## h-BN (P63/mmc), B on N's site next to B on N's site, at the measured lattice, charge -1, spin 1/2, about Cs symmetry, nucleus: B with 2 N at 1.47 to 1.51 Å and 1 B at 1.69 Å, 1.69 Å from the atom with the most spin, mean of 2 alike
HSE06 results
nuclear quadrupole coupling constant of ¹¹B: 3.27 MHz
asymmetry parameter η: 0.26
∫(ρ↑ − ρ↓) dV over the atom's Voronoi cell: 0.125 electrons
l = 0 projected spin population in the atom's PAW sphere: 0.007 electrons
local p-channel spin population (PAW-sphere projection): 0.053 electrons

## wurtzite aluminum nitride (#186), nearest-neighbor B$_\text{Al}$–Hf$_\text{Al}$ pair, charge 0, spin 1/2, about C1 symmetry, nucleus: B with 4 N at 1.58 to 1.71 Å, part of the defect, 3.16 Å from the atom with the most spin
r2SCAN on HSE06 geometries results
nuclear quadrupole coupling constant of ¹¹B: -0.61 MHz
∫(ρ↑ − ρ↓) dV over the atom's Voronoi cell: 0.034 electrons

## β-silicon nitride (#176), nearest-neighbor B$_\text{Si}$–Mg$_\text{Si}$ pair, charge -2, spin 1/2, about Cs symmetry, nucleus: B with 4 N at 1.56 to 1.63 Å, part of the defect, 1.56 Å from the atom with the most spin
HSE06 results
nuclear quadrupole coupling constant of ¹¹B: 0.37 MHz
asymmetry parameter η: 0.57
∫(ρ↑ − ρ↓) dV over the atom's Voronoi cell: -0.010 electrons
l = 0 projected spin population in the atom's PAW sphere: -0.005 electrons
local p-channel spin population (PAW-sphere projection): -0.015 electrons